Calculated properties

With GGA-PBEsol, we obtain for orthorhombic yttrium scandium indium nitride (YSc₂In₂N₅) in Imm2 (under biaxial strain of -0.8% in the (001) plane) a lowest zone-centre optic mode frequency (negative when imaginary) of 102.1 1/cm. With GFN1-xTB (tight binding), we obtain for cubic ordered GaSb₀.₂₅As₀.₇₅ in P4̄3m a lowest zone-centre optic mode frequency (negative when imaginary) of 48.26 1/cm. Calculations on orthorhombic potassium yttrium gallium antimonide (KYGa₂Sb₂) in Pmm2 with SevenNet-l3i5 (machine-learned potential) (remark: doubtful: it relaxed to a cell whose proportions differ from the given one's by over 8%) yield a lowest zone-centre optic mode frequency (negative when imaginary) of -59.37 1/cm. Calculations on 3R-AgAlO₂ (ε = -3.6% along [0001], all other strain components zero) with GGA-PBEsol yield a lowest zone-centre optic mode frequency (negative when imaginary) of 92.14 1/cm. Calculations on hcp Pd in P63/mmc (+2% biaxial strain in the (10-10) plane, other dimensions held) with r²SCAN yield a lowest zone-centre optic mode frequency (negative when imaginary) of 45.75 1/cm. With r²SCAN, we obtain for trigonal indium gallium arsenide (InGa₅As₆) in P3m1 (uniaxial strain ∥ [0001]: -1%) a lowest zone-centre optic mode frequency (negative when imaginary) of 35.24 1/cm. Calculations on rhombohedral ordered Sc₀.₅In₀.₅N in R3̄m with SevenNet-l3i5 (machine-learned potential) yield a lowest zone-centre optic mode frequency (negative when imaginary) of 96.92 1/cm. With PET-OMAD-S (machine-learned potential), we obtain for cubic ordered In₀.₇₅Ga₀.₂₅As in P4̄3m (using the In₃GaSb₄ cell parameters) a lowest zone-centre optic mode frequency (negative when imaginary) of 59.74 1/cm. With LDA, we obtain for tetragonal ordered Ba₀.₅Ca₀.₅FCl in P4mm (uniaxial strain ∥ [001]: -1.6%) a lowest zone-centre optic mode frequency (negative when imaginary) of 102.8 1/cm, an average high-frequency dielectric constant of 3.233, a mean long-wavelength refractive index of 1.798 and a ne − no of -0.017. Calculations on tetragonal lead strontium tin oxide (PbSrSn₂O₆) in I4̄2m with MACE-MPA-0 (machine-learned potential) yield a lowest zone-centre optic mode frequency (negative when imaginary) of -96.91 1/cm. With LDA, we obtain for a 2D sheet of gallium sulfide (GaS) (using the GaSe cell parameters) a lowest zone-centre optic mode frequency (negative when imaginary) of 68.07 1/cm. With PET-OMat-S (machine-learned potential), we obtain for monoclinic Fe₂PtNi intermetallic in P2/m a lowest zone-centre optic mode frequency (negative when imaginary) of 89.56 1/cm.